crystal	theory	remark	ideal work of separation [J/m²]	adhesion work (no more than twice the surface energy of the metal) [J/m²]	Young contact angle θ$_{Y}$ [degrees]
Cr(110) on YAlO3(100) (orthorhombic perovskite structure)	r2SCAN+rVV10	this method failed a lab check: a work of adhesion's change between two substrates	2.09	2.09	110